DFT results

Crystal	Symmetry	System	Method	Remark	⁹¹Zr anisotropic hyperfine coupling constant b (A∥ = a + 2b) [MHz]
monoclinic zirconium dioxide	P2$_{1}$/c	F at the O position (FO), charge 0, spin 1/2, on the O site with 3 Zr at a mean 2.09 Å, about C1 symmetry, nucleus: Zr with 7 O at 2.07 to 2.29 Å, 3.32 Å from the atom with the most spin	DD-PBE0 on HSE06 geometries	hardly checked against measurements for such a metal; the orbital term is left out, and may be large; the isotropic part lacks core polarization	-2.03
HZO (HfZrO$_{4}$)	Pc	O vacancy complexed with C at the O position (VO–CO), polar orthorhombic phase, Hf and Zr in alternate (001) planes, charge -1, spin 1/2, on the O site with 1 Hf and 2 Zr at a mean 2.11 Å and the O site with 2 Hf and 2 Zr at a mean 2.19 Å, about C1 symmetry, nucleus: Zr with 6 O at 2.11 to 2.23 Å, with the most spin	DD-PBE0 on HSE06 geometries	this charge is never the stable one; the isotropic part lacks core polarization	-17.5